Simulation summary

Task: estimate the r2SCANh result for ordered Hf0.75Ti0.25O2 (C222) (+2% (001) biaxial strain).
Answer: calculated band gap 4.34 eV

Q: What does HSEsol give for InScY6N8 (C2/m)?
A: The calculated band gap is 1.40 eV.

Q: What does r²SCAN give for GaAlSb2 (P-4m2)?
A: The calculated band gap is 0.72 eV.

Q: What does GGA-PBEsol give for Ca2RbAsSe (I-4m2)?
A: The calculated band gap is 0.34 eV.